Calculated properties

## Ru(DMPD)2/N₂H₄ thermal ALD process for Ru on Ru(101̄5), doses: 10 Pa for 2 s then 100 Pa for 10 s, with 5 s purges, dmpd: 2,4-dimethylpentadienyl
a mean-field microkinetic model on optB88-vdW//rev-vdW-DF2 (worse than guessing on published processes) results
remark: this model missed its lab check; every site acts as a step edge in the model; the precursor already loosens a ligand as it lands; the model has no sink for the precursor's carbon, so any that stays limits growth; self-limited growth, with solid C favoured
net Ru growth per cycle (400 °C): 0.23 atoms/nm²